DFT results

interstitial O in amorphous Ga-Zn oxide (Ga:Zn = 1:2), at a site where it rests at charge 0 as a peroxide ion, with O bonded to Ga at 1.89 Å, Zn at 2.03 Å, and O bonded to Zn at 2.05 Å, Zn at 2.23 Å, Zn at 2.24 Å
functional: HSE06
remark: a learned potential made the glass; not checked against measurements, and a related check on crystals missed; a single hole may be bound too weakly; one site in one model
correlation energy U: -0.27 eV

C40 tantalum disilicide
functional: r2SCAN+rVV10//rev-vdW-DF2 in VASP
E_form: -0.48 eV per atom
experiment: formation enthalpy = -27.9 kcal/mol (298 K)

alpha-quartz silica (space group P3221, trigonal), complex formed by a magnesium substitutional on silicon and a tin substitutional on silicon, spin magnetic moments of 1 and 0 μB in charge states +1 and 0, respectively
functional: HISS
remark: it has rearranged away from the named sites; the same atoms are lower as another defect; such values missed their lab check
vertical optical emission energy, conduction band to defect, charge +1 before capture: 4.75 eV
vertical defect-to-conduction-band transition energy, initial charge 0: 8.77 eV
vertical emission energy for radiative capture of a hole by the defect in charge state 0: 0.20 eV
vertical photoionization energy for hole emission from charge state +1: 4.22 eV

free pair of neutral neon and krypton atoms, lowest-energy state found, with respect to the isolated atoms
functional: scalar-relativistic CCSD(T)
remark: the same calculation in r2SCAN missed its lab check on noble gases' repulsion below 80 eV
interatomic potential at 2.8 Å: 0.095 eV
interatomic potential at 3 Å: 0.041 eV

CH3N(C)CH2CH2NCH adsorbed on Al/Ni-terminated NiAl(110)
functional: r2SCAN+rVV10//rev-vdW-DF2
remark: the same calculation in rev-vdW-DF2 missed its lab check
formation energy relative to CH4(g), NH3(g) and H2(g): 6.75 eV

the aqueous cleavage of the Hf-O bond of Hf(OH)3-OHf(OH)3 (a cluster model of HfO2) by HF, 3 further explicit waters, etchant at 1 mol/L, a path on which the metal first binds the new group
functional: LC-ωPBE-D3(BJ)/SMD//B3LYP-D4
remark: this method missed its lab check; the change with temperature is unreliable; the metal has fewer neighbors than in many solids, so may react far more easily than its film; the metal may hold too few waters; ωB97M-V's barriers on metals are below measured ones; forms with a further bridge, which can be much lower, were left out
log10(k_Eyring/s⁻¹) per bond at 80 °C with 1 mol/L etchant: 4.2

the gas-phase dissociation Si(O)HBr → Si(O)H + Br
functional: B2GP-PLYP-D3(BJ)//ωB97X-D3(BJ)
remark: not checked against measurements
bond dissociation energy D_0: 3.70 eV

β-Si3N4 (space group P63/m), Sb on Si's site, charge +1, no free-carrier scattering, averaged over directions
functional: HSE06 (partly with r2SCAN force constants) + T-matrix and Boltzmann transport
remark: the same calculation in r2SCAN missed its lab check on dopants that give free carriers; the defect's scattering is probably a little low; may not be converged in the phonon mesh; this method makes the pure crystal's conductivity far too high; a defect's relative effect may be much too large
number density of defects degrading the 300 K lattice thermal conductivity by 10%: 2.5e+18 cm^-3
number density of defects degrading the 300 K lattice thermal conductivity by 50%: 4.2e+19 cm^-3